Computed values

1. protonolysis reaction TaCl5(g) + CH3CH2OH(g) → Ta(CH3CH2O)Cl4(g) + HCl(g): ωB97M-V//ωB97X-D3(BJ) (remark: this method missed its lab check on activation energies) H(TS) − H(separated reactants) at 298 K on the singlet (S = 0) surface -17.3 kJ/mol